Calculated properties

## Mg6Se5S (C2/m)
r²SCAN results
rms displacement of S along the a axis at 298 K: 0.088 angstrom
root mean square displacement (RMSD) of S along the crystallographic b axis at 298 K: 0.088 angstrom
u_rms,∥c(S, 298 K): 0.088 angstrom

## KClO4 (Pnma)
r²SCAN results
rms displacement of O along the a axis at 298 K: 0.187 angstrom
root mean square displacement (RMSD) of O along the crystallographic b axis at 298 K: 0.195 angstrom
u_rms,∥c(O, 298 K): 0.181 angstrom

## K2Ag2GeS4 (Fddd)
r²SCAN results
rms displacement of K along the a axis at 298 K: 0.228 angstrom
root mean square displacement (RMSD) of K along the crystallographic b axis at 298 K: 0.185 angstrom
u_rms,∥c(K, 298 K): 0.145 angstrom
rms displacement of Ag along the a axis at 298 K: 0.131 angstrom
root mean square displacement (RMSD) of Ag along the crystallographic b axis at 298 K: 0.180 angstrom
u_rms,∥c(Ag, 298 K): 0.220 angstrom

## LaZrF7 (P21)
r²SCAN results
rms displacement of La along the a axis at 298 K: 0.085 angstrom
root mean square displacement (RMSD) of La along the crystallographic b axis at 298 K: 0.087 angstrom
u_rms,∥c(La, 298 K): 0.083 angstrom
rms displacement of Zr along the a axis at 298 K: 0.084 angstrom
root mean square displacement (RMSD) of Zr along the crystallographic b axis at 298 K: 0.088 angstrom
u_rms,∥c(Zr, 298 K): 0.082 angstrom

## LaIrO3 (Pnma)
r²SCAN results
rms displacement of La along the a axis at 298 K: 0.073 angstrom
root mean square displacement (RMSD) of La along the crystallographic b axis at 298 K: 0.074 angstrom
u_rms,∥c(La, 298 K): 0.077 angstrom
rms displacement of Ir along the a axis at 298 K: 0.057 angstrom
root mean square displacement (RMSD) of Ir along the crystallographic b axis at 298 K: 0.057 angstrom
u_rms,∥c(Ir, 298 K): 0.061 angstrom

## ErAu3Al7 (R-3c)
r²SCAN results
u_rms,∥c(Er, 298 K): 0.075 angstrom
rms displacement of Er perpendicular to c at 298 K: 0.078 angstrom
u_rms,∥c(Au, 298 K): 0.068 angstrom
rms displacement of Au perpendicular to c at 298 K: 0.073 angstrom
u_rms,∥c(Al, 298 K): 0.080 angstrom
rms displacement of Al perpendicular to c at 298 K: 0.086 angstrom

## Ni3TeO6 (R3)
r2SCAN+U results
u_rms,∥c(Ni, 298 K): 0.067 angstrom
rms displacement of Ni perpendicular to c at 298 K: 0.063 angstrom
u_rms,∥c(Te, 298 K): 0.051 angstrom
rms displacement of Te perpendicular to c at 298 K: 0.050 angstrom
u_rms,∥c(O, 298 K): 0.072 angstrom
rms displacement of O perpendicular to c at 298 K: 0.068 angstrom

## YMg2 Laves phase
r²SCAN results
u_rms,∥c(Y, 298 K): 0.109 angstrom
rms displacement of Y perpendicular to c at 298 K: 0.112 angstrom
u_rms,∥c(Mg, 298 K): 0.110 angstrom
rms displacement of Mg perpendicular to c at 298 K: 0.110 angstrom

## KPuO2(CO3) (P63/mmc)
r²SCAN results
u_rms,∥c(K, 298 K): 0.129 angstrom
rms displacement of K perpendicular to c at 298 K: 0.145 angstrom
u_rms,∥c(Pu, 298 K): 0.104 angstrom
rms displacement of Pu perpendicular to c at 298 K: 0.070 angstrom
u_rms,∥c(C, 298 K): 0.137 angstrom
rms displacement of C perpendicular to c at 298 K: 0.075 angstrom

## BaLa2O4 (Pnma)
r²SCAN results
rms displacement of Ba along the a axis at 298 K: 0.092 angstrom
root mean square displacement (RMSD) of Ba along the crystallographic b axis at 298 K: 0.098 angstrom
u_rms,∥c(Ba, 298 K): 0.094 angstrom
rms displacement of La along the a axis at 298 K: 0.081 angstrom
root mean square displacement (RMSD) of La along the crystallographic b axis at 298 K: 0.070 angstrom
u_rms,∥c(La, 298 K): 0.077 angstrom

## yellow-phase CsSnI3
r2SCAN+rVV10 results
rms displacement of Cs along the a axis at 298 K: 0.181 angstrom
root mean square displacement (RMSD) of Cs along the crystallographic b axis at 298 K: 0.172 angstrom
u_rms,∥c(Cs, 298 K): 0.172 angstrom
rms displacement of Sn along the a axis at 298 K: 0.167 angstrom
root mean square displacement (RMSD) of Sn along the crystallographic b axis at 298 K: 0.153 angstrom
u_rms,∥c(Sn, 298 K): 0.160 angstrom

## Rb2NaVF6 (R-3m)
r2SCAN+U results
u_rms,∥c(F, 298 K): 0.127 angstrom
rms displacement of F perpendicular to c at 298 K: 0.124 angstrom